Simulation summary

| formula | space group | method | remark | energy of mixing ΔE<sub>mix</sub> (reference states: Ba<sub>2</sub>YTaO<sub>6</sub> and Sr<sub>2</sub>YTaO<sub>6</sub>, both in space group I4/m) [meV/atom] |
|---|---|---|---|---|
| tetragonal BaSrYTaO<sub>6</sub> | No. 82 | HSE06 | doubtful: the cell and its end members may not have kept one structure | 5.770 |